Computed values

crystal & system & theory & remark & d_O-Ir [Å] & substrate–adsorbate bond distance d(O–W) [Å] \\
\hline
p(2×2)-O/Ir(111) (0.25 ML, fcc hollow) & surface O atom (bonded to Ir, and to W of the adsorbate; 0.8 Å above the adsorbate-free surface's top heavy atom) beside reacted WCl6 (split into Cl5W (on Ir and O) and Cl (on Ir)), coverage 0.98 per nm² & r2SCAN+rVV10 & other products may be lower & 1.99 & 1.76 \\